First-principles data

At the transition-state theory on r2SCAN+rVV10 level, MoCl5 adsorbed on a full inhibitor layer of (dimethylamino)dimethyl(3,3,3-trifluoropropyl)silane (bound by SiMe2(C2H4CF3)(NMe2) + H* → SiC5H10F3* + C2H7N; 1.8 per nm²) on a-Al2O3 (7.2 OH/nm²) (10 Pa gas pressure, 1.11 nm² cell) (remark: not checked against measurements; one patch of a glass that a learned potential made; the slab has a lower form; with estimated vibrations) shows a log10 of the equilibrium site occupancy (fraction of sites) by the intact molecule at 400 °C, neglecting reactions of -9.2. According to optB88-vdW//r2SCAN+rVV10, the reaction Y(MeCp)3 → C18H20Y* + H* (by C-H scission, on the surface's metal atoms; Y(MeCp)3 = tris(methylcyclopentadienyl)yttrium) on bare TiN(100) surface (1.16 nm² supercell) (remark: r2SCAN+rVV10 missed its lab check on barriers) has a reaction barrier from the adsorbed state of 1.11 eV and an apparent barrier (transition state vs. separated reactants) of -0.06 eV. According to transition-state theory on HSE06-D3(BJ)//r2SCAN+rVV10, trimethylindium adsorbed on a full inhibitor layer of (dimethylamino)trimethylsilane (bound by SiMe3(NMe2) + H* → SiC3H9* + C2H7N; 2.5 per nm²), less one molecule per cell, on a-HfO2 (6.7 OH/nm²) (10 Pa gas pressure, 1.19 nm² cell) (remark: not checked against measurements; one patch of a glass that a learned potential made; with estimated vibrations) has a log10 of the equilibrium site occupancy (fraction of sites) by the intact molecule at 250 °C, neglecting reactions of -2.7. According to rev-vdW-DF2//r2SCAN+rVV10, an inhibitor layer of trimethoxy(propyl)silane (bound by Si(nPr)(OMe)3 → SiC6H15O3* + ½ H2) on clean c-TaN(100), distorted (1.54 nm² supercell) (remark: r2SCAN+rVV10 missed its lab check on layers' densities and losses; its electronic state is in doubt) has a differential reaction energy per molecule between coverages of 0 and 0.6 nm⁻² of -2.54 eV. At the RPBE//r2SCAN+rVV10 level, the reaction CoCp(CO)2 → C7H4CoO2* + H* (by C-H scission; CoCp(CO)2 = dicarbonyl(cyclopentadienyl)cobalt) on pristine Mo(110) (1.12 nm² supercell) (remark: not checked against measurements) shows a reaction energy with the products still adsorbed, referenced to the separated reactants of -2.05 eV. According to r2SCAN+rVV10, bis(cyclopentadienyl)ruthenium adsorbed on β-Si3N4(0001) with 6.0 Si-H and 6.0 NH per nm² (1.50 nm² cell) has a closest-contact distance r_min from adsorbate H to surface H of 2.02 Å and a net Bader charge on the adsorbed molecule of 0.00 e. At the transition-state theory on r2SCAN+rVV10 level, the reaction Mo(CO)6 → Mo(CO)5* + CO* (and then CO leaves to the gas) on Cu(100)(c(2×2))-Cl with Cl at θ = 0.5 in hollow sites of fourfold coordination (10 Pa gas pressure, 1.01 nm² cell) (remark: this method missed its lab check on sticking probabilities; an upper limit) shows a base-10 logarithm of the per-site net rate in s⁻¹ at 150 °C, assuming no competing reactions of -12.6, a base-10 logarithm of the per-site net rate in s⁻¹ at 250 °C, assuming no competing reactions of -10.1, a base-10 logarithm of the per-site net rate in s⁻¹ at 350 °C, assuming no competing reactions of -8.3 and a base-10 logarithm of the per-site net rate in s⁻¹ at 450 °C, assuming no competing reactions of -7.0. According to transition-state theory on rev-vdW-DF2//r2SCAN+rVV10, the reaction Mo(NtBu)2(NMe2)2 → Mo(NtBu)(NMe2)2* + NtBu* (Mo(NtBu)2(NMe2)2 = bis(tert-butylimido)bis(dimethylamido)molybdenum) at a full inhibitor layer of butanethiol (bound by BuSH → C4H9S* + ½ H2; 6.1 per nm²) on pristine W(110) (10 Pa gas pressure, 1.48 nm² cell) (remark: not checked against measurements; a surface atom is drawn up, over an unknown barrier; from a constrained structure, not a true saddle; the top may be a constrained point on the way into the layer; with estimated vibrations) has a decadic logarithm of the rate coefficient in s⁻¹ for reaction out of the adsorbed state at 250 °C of -79.9.